Computed values

At the TASK level, AgCo4 (space group I4/m) shows a magnetic moment of 1.50 μB per atom.
According to r²SCAN+D3(BJ), C3H20N4S10 (space group Fmm2) has an a of 8.031 Å, a b of 19.55 Å, a c of 12.76 Å, a crystallographic density D_x of 1.435 g/cm³, a nearest-neighbor distance averaged over all atoms of 1.281 Å and a shortest bond length from S to its first coordination sphere of 1.368 Å.
At the PBEsol level, AlCsAsH (space group P3m1) ((0001) plane strained biaxially by +1.6%) shows an electron band mass of 0.17 m_e.
According to LDA (VWN), NiV7 (space group I4/mmm) has a mean density of states in a window of roughly ±0.2 eV centred on E_F of 0.993 states/eV per atom.
At the PBEsol level, Mg2Sn5Se3Te4 (space group Imm2) shows a formation energy of -0.49 eV per atom.
According to PBEsol, TiGa2 (space group Cmmm) (+2.4% uniaxial strain along [010]) has a mean atomic volume of 15.4 A^3/atom.
According to r2SCAN, FeAu2In (space group Pmmm) (-1.5% uniaxial strain along [100]) has a mean density of states in a window of roughly ±0.4 eV centred on E_F of 0.499 states/eV per atom, a highest spin moment of any atom of 3.071 μB, an E_strain of 0.832 meV atom⁻¹ and a uniaxial stress (tension positive) of -0.968 GPa.
At the r2SCAN level, Cu2ZnGeS4 (space group Aem2) shows a ΔE relative to the I-42m configuration of 3.590 meV atom⁻¹.
At the revTPSS level, MoTaTe4 (space group Amm2) shows a mean density of states in a window of roughly ±0.2 eV centred on E_F of 0.584 states/eV per atom.
At the PBEsol level, WSb2 (space group Pnnm) shows a mean atomic volume of 22.5 A^3/atom.
According to optB88-vdW, Cu2PbSr3O6 (space group P-1) (ordered, space group P-1, 44% unlike pairs) (remark: doubtful: it includes the strain energy of another functional's geometry) has a formation energy of -2.14 eV per atom.
According to HSE06+D3, Sn2HfSe6 (space group R-3) ((0001) plane strained biaxially by +1%) has a computed minimum direct band gap of 1.199 eV, an E_strain of 1.878 meV atom⁻¹ and an average in-plane normal stress (+ tensile, − compressive) of 1.162 GPa.
According to r2SCAN, chalcopyrite cadmium tin diphosphide (space group I-42d) ((100) plane strained biaxially by -2%) has an electron band mass of 0.08 m_e. Experimentally, unstrained CdSnP2 (I-42d) has an electron mass of 0.035 m_e (density-of-states).
According to PBEsol, scheelite lutetium vanadate (remark: doubtful) has a reciprocal of the direction-averaged inverse hole effective mass of 2.005 m_e.
According to MACE-MPA-0 (machine-learned potential), Mo2WTaC4 (space group P3m1) has a bulk modulus K of 390 GPa.
According to MACE-MPA-0 (machine-learned potential), Ca2Mg2SiGe (space group Pmc21) has a Hill shear modulus of 36.10 GPa, an E_VRH of 87.47 GPa, a ν_VRH of 0.211, a polycrystalline longitudinal sound velocity of 5.994 km s⁻¹, a S-wave velocity of the polycrystalline material of 3.626 km s⁻¹ and a Debye temperature Θ_D from the average sound velocity of 418.8 K.